DFT results

compound, space group, method, remark, result
HfTi2Te6, P-31m, HSE06+D3(BJ), doubtful: it includes the strain energy of another functional's geometry, formation energy -0.84 eV per atom
1T-silicon ditelluride, -, HSE06+D3(BJ), -, density of states within about 0.4 eV of the Fermi level 0.311 states/eV per atom